Calculated properties

* NbZr3C4 (Cmmm): DFT (r2SCAN) average interband ε₂ between 800 and 2500 nm 7.1